First-principles data

At the DFT-r2SCAN level, 2H-SnS<sub>2</sub> (P-3m1, #164) shows an ω<sub>max</sub>(Γ) with LO-TO splitting of 357 cm^-1.
According to r2SCANh, rock-salt KBr has an ω<sub>max</sub>(Γ) with LO-TO splitting of 163 cm^-1 and a LO(Γ) frequency of 163 cm^-1. Experiment gives it a zone-centre LO phonon of 167 cm⁻¹ (single crystal).
According to r2SCAN+rVV10, harmonic, zinc-blende InP has an ω<sub>max</sub>(Γ) with LO-TO splitting of 342 cm^-1 and a transverse optical phonon frequency at the Γ point of 300 cm^-1. As measured, it has a zone-centre LO phonon of 351 cm⁻¹ (zincblende, 298 K) and a zone-centre TO phonon of 307 cm⁻¹ (300 K).
According to DFT-PBE, spinel CdCr<sub>2</sub>O<sub>4</sub> has an ω<sub>max</sub>(Γ) with LO-TO splitting of 643 cm^-1.
At the DFT-PBEsol level, inverse spinel NiFe<sub>2</sub>O<sub>4</sub> (Imma, #74) (remark: the same as without the splitting, since it is a metal in PBEsol) shows an ω<sub>max</sub>(Γ) with LO-TO splitting of 622 cm^-1.
At the BLYP level, α-KLuW<sub>2</sub>O<sub>8</sub> shows an ω<sub>max</sub>(Γ) with LO-TO splitting of 891 cm^-1.
At the DFT-HSE06 level, NaNO2 (Imm2) shows an ω<sub>max</sub>(Γ) with LO-TO splitting of 1475 cm^-1.
According to DFT (LDA), ZrSiS (P4/nmm, #129) (remark: the same as without the splitting, since it is a metal in LDA) has an ω<sub>max</sub>(Γ) with LO-TO splitting of 366 cm^-1.
According to DFT-r2SCAN, scheelite-type SrMoO<sub>4</sub> has an ω<sub>max</sub>(Γ) with LO-TO splitting of 918 cm^-1.
According to DFT-r2SCAN, Sn<sub>4</sub>As<sub>3</sub> (R-3m, #166) (remark: the same as without the splitting, since it is a metal in r²SCAN) has an ω<sub>max</sub>(Γ) with LO-TO splitting of 171 cm^-1.
According to RPBE, rock-salt NaBr (Fm-3m, #225) has an ω<sub>max</sub>(Γ) with LO-TO splitting of 185 cm^-1 and a LO(Γ) frequency of 185 cm^-1. In the lab, it shows a zone-centre LO phonon of 209 cm⁻¹ (infrared reflectivity oscillator fit).
According to r2SCAN+rVV10, Sc<sub>3</sub>CrO<sub>6</sub> (R-3, #148) (remark: with HSE06's ε∞) has an ω<sub>max</sub>(Γ) with LO-TO splitting of 763 cm^-1.
According to revPBE+D3, 211 MAX phase V<sub>2</sub>AlC (remark: the same as without the splitting, since it is a metal in revPBE+D3) has an ω<sub>max</sub>(Γ) with LO-TO splitting of 734 cm^-1.
According to DFT-r2SCAN, K<sub>3</sub>GdF<sub>6</sub> (P2<sub>1</sub>/c, #14) (remark: with HSE06's ε∞) has an ω<sub>max</sub>(Γ) with LO-TO splitting of 459 cm^-1.
According to r2SCAN+rVV10, harmonic, portlandite Ca(OH)<sub>2</sub> has an ω<sub>max</sub>(Γ) with LO-TO splitting of 3803 cm^-1.
According to DFT-r2SCAN, tellurantimony (Sb<sub>2</sub>Te<sub>3</sub>) has an ω<sub>max</sub>(Γ) with LO-TO splitting of 172 cm^-1.
At the DFT (LDA) level, Ti<sub>3</sub>AlC<sub>2</sub> MAX phase (remark: the same as without the splitting, since it is a metal in LDA) shows an ω<sub>max</sub>(Γ) with LO-TO splitting of 685 cm^-1.
At the SCAN level, Y-123 (Ba<sub>2</sub>YCu<sub>3</sub>O<sub>7</sub>) (remark: the same as without the splitting, since it is a metal in SCAN) shows an ω<sub>max</sub>(Γ) with LO-TO splitting of 581 cm^-1.
At the DFT-PBEsol level, orthorhombic K<sub>2</sub>SO<sub>4</sub> shows an ω<sub>max</sub>(Γ) with LO-TO splitting of 1166 cm^-1.
According to PBE0, scheelite LiYF<sub>4</sub> has an ω<sub>max</sub>(Γ) with LO-TO splitting of 576 cm^-1.
At the revPBE level, double perovskite Cs<sub>2</sub>NaFeCl<sub>6</sub> (Fm-3m, #225) shows an ω<sub>max</sub>(Γ) with LO-TO splitting of 251 cm^-1.
At the r2SCAN, harmonic level, Ca<sub>12</sub>Al<sub>14</sub>O<sub>33</sub> (I-4, #82) shows an ω<sub>max</sub>(Γ) with LO-TO splitting of 935 cm^-1.
According to r2SCAN, harmonic, β-K<sub>2</sub>CrO<sub>4</sub> has an ω<sub>max</sub>(Γ) with LO-TO splitting of 992 cm^-1.
At the rVV10 level, rock-salt YbTe (remark: the same as without the splitting, since it is a metal in rVV10) shows an ω<sub>max</sub>(Γ) with LO-TO splitting of 113 cm^-1. Experimentally, it has a zone-centre LO phonon of 145 cm⁻¹ (IR).
According to r2SCAN+D3, KEuGeS<sub>4</sub> (P2<sub>1</sub>, #4) (remark: the same as without the splitting, since it is a metal in r²SCAN+D3) has an ω<sub>max</sub>(Γ) with LO-TO splitting of 409 cm^-1.
At the PBE+D3 level, griceite (LiF) shows an ω<sub>max</sub>(Γ) with LO-TO splitting of 646 cm^-1 and a LO(Γ) frequency of 646 cm^-1. In the lab, LiF (Fm-3m) shows a zone-centre LO phonon of 637 cm⁻¹.
According to PBE+D3, delafossite LaCuO<sub>2</sub> has an ω<sub>max</sub>(Γ) with LO-TO splitting of 682 cm^-1.
At the PBEsol+U, on the crystal relaxed again in that, with a U of 3.9 eV on Mn level, rutile MnF<sub>2</sub> shows an ω<sub>max</sub>(Γ) with LO-TO splitting of 480 cm^-1.
At the vdW-DF-cx level, SrFe<sub>2</sub>As<sub>2</sub> (I4/mmm, #139) (remark: the same as without the splitting, since it is a metal in vdW-DF-cx) shows an ω<sub>max</sub>(Γ) with LO-TO splitting of 302 cm^-1.
According to MS2, rock-salt NbC (Fm-3m, #225) (remark: the same as without the splitting, since it is a metal in MS2) has an ω<sub>max</sub>(Γ) with LO-TO splitting of 544 cm^-1.
According to DFT (LDA), Mn<sub>3</sub>O<sub>4</sub> (I4<sub>1</sub>/amd, #141) (remark: the same as without the splitting, since it is a metal in LDA) has an ω<sub>max</sub>(Γ) with LO-TO splitting of 630 cm^-1.
According to RPBE, zinc-blende GaN (F-43m, #216) has an ω<sub>max</sub>(Γ) with LO-TO splitting of 676 cm^-1 and a LO(Γ) frequency of 676 cm^-1. As measured, it has a zone-centre LO phonon of 740 cm⁻¹ (zincblende, 298 K, Raman).